As measured, Al2O3 (phase not stated) has an electron affinity of 1.92 eV. r²SCAN gives α-Al<sub>2</sub>O<sub>3</sub> (10-11) (top layer O, then Al, O and Al, from the bulk band edges) an electron affinity of 1.48 eV.